Q: What does r²SCAN give for an extra K atom in hydrogenated amorphous carbon (a-C:H) with 36% H (charge +1, mean over cells) (remark: not checked against measurements; the glass is a bond-switching model; a lower path may be missing)?
A: The barrier to migrate 10 Å from its lowest site is 1.46 eV.

Task: estimate the PBEsol on r²SCAN geometries result for an extra Mg atom in organosilicate glass (SiCOH), CH2 bridge fraction 25% (charge q = 0, average of all cells) (remark: not checked against measurements; the glass is a bond-switching model; charge or spin leaves the guest in some cells; a lower path may be missing).
Answer: barrier to migrate 10 Å from its lowest site 2.23 eV

Task: estimate the PBEsol on r²SCAN geometries result for interstitially incorporated Cu in amorphous Ge2As3Se5 (charge q = +1, average of all cells) (remark: not checked against measurements; a learned potential made the glass; the guest binds to a flaw of the glass in some cells).
Answer: barrier to migrate 10 Å from its lowest site 0.90 eV

Q: What does r²SCAN+rVV10 on r²SCAN geometries give for interstitially incorporated Li in amorphous TiO2 (charge q = +1, average of all cells) (remark: not checked against measurements; a learned potential made the glass)?
A: The barrier to migrate 10 Å from its lowest site is 1.39 eV.

Q: What does r²SCAN+rVV10 on r²SCAN geometries give for interstitially incorporated Cu in amorphous HfO2 (charge q = 0, average of all cells) (remark: not checked against measurements; a learned potential made the glass; charge or spin leaves the guest in some cells; a lower path may be missing; a saddle is unconfirmed; an electronic state is unsure)?
A: The barrier to migrate 10 Å from its lowest site is 1.93 eV.

Task: estimate the r²SCAN+rVV10 on r²SCAN geometries result for an added Au atom in a-Si:H (H content 10 at.%) (charge q = 0, average of all cells) (remark: not checked against measurements; a learned potential made the glass; charge or spin leaves the guest in some cells; a saddle is unconfirmed; a lower path may be missing).
Answer: barrier to migrate 10 Å from its lowest site 1.77 eV

Task: estimate the r²SCAN+rVV10 on r²SCAN geometries result for interstitially incorporated Mg in amorphous Al3O3N (charge q = +2, average of all cells) (remark: not checked against measurements; a learned potential made the glass; a lower path may be missing).
Answer: barrier to migrate 10 Å from its lowest site 2.62 eV

Task: estimate the DD-PBE0 on r²SCAN geometries result for interstitially incorporated Ru in amorphous In2O3 (charge q = +4, average of all cells) (remark: not checked against measurements; a learned potential made the glass; charge or spin leaves the guest in some cells; an electronic state is unsure; a saddle is unconfirmed; a lower path may be missing).
Answer: barrier to migrate 10 Å from its lowest site 5.25 eV

Task: estimate the PBEsol on r²SCAN geometries result for an extra Ru atom in amorphous Si3N4 (charge +1, mean over cells) (remark: not checked against measurements; a learned potential made the glass; the guest binds to a flaw of the glass in some cells; a lower path may be missing).
Answer: barrier to migrate 10 Å from its lowest site 3.56 eV

Q: What does DD-PBE0 on r²SCAN geometries give for an excess Al atom in BPSG with B:P:Si = 3:2:14 (charge q = +1, average of all cells) (remark: not checked against measurements; the glass is a bond-switching model)?
A: The barrier to migrate 10 Å from its lowest site is 5.34 eV.

Q: What does DD-PBE0 on r²SCAN geometries give for densified glassy SiO2 with a single Zn interstitial (charge q = 0, average of all cells) (remark: not checked against measurements; the glass is a bond-switching model)?
A: The barrier to migrate 10 Å from its lowest site is 1.90 eV.

Task: estimate the HSE06 on r²SCAN geometries result for an extra Rb atom in organosilicate glass (SiCOH) with two methyl groups to three Si (charge +1, mean over cells) (remark: not checked against measurements; the glass is a bond-switching model).
Answer: barrier to migrate 10 Å from its lowest site 0.86 eV

Task: estimate the DD-PBE0 on r²SCAN geometries result for interstitially incorporated Co in amorphous Al2O3 (charge q = 0, average of all cells) (remark: not checked against measurements; a learned potential made the glass; charge or spin leaves the guest in some cells; an electronic state is unsure).
Answer: barrier to migrate 10 Å from its lowest site 2.19 eV

Q: What does r²SCAN give for interstitially incorporated Ru in amorphous HfO2 (charge q = +2, average of all cells) (remark: not checked against measurements; a learned potential made the glass; a lower path may be missing; a saddle is unconfirmed; an electronic state is unsure)?
A: The barrier to migrate 10 Å from its lowest site is 3.46 eV.

Task: estimate the r²SCAN result for an additional K atom dissolved in a-SiC:H (42% H) (charge q = +1, average of all cells) (remark: not checked against measurements; the glass is a bond-switching model).
Answer: barrier to migrate 10 Å from its lowest site 1.71 eV

Q: What does PBEsol on r²SCAN geometries give for an extra Ge atom in amorphous InGaZnO4 (charge +4, mean over cells) (remark: not checked against measurements; a learned potential made the glass; a saddle is unconfirmed; charge or spin leaves the guest in some cells; a lower path may be missing)?
A: The barrier to migrate 10 Å from its lowest site is 4.94 eV.

Task: estimate the DD-PBE0 on r²SCAN geometries result for an extra Ca atom in hydrogenated amorphous silicon nitride (SiN:H) with 20% H (charge 0, mean over cells) (remark: not checked against measurements; the glass is a bond-switching model; the guest binds to a flaw of the glass in some cells; a lower path may be missing).
Answer: barrier to migrate 10 Å from its lowest site 2.51 eV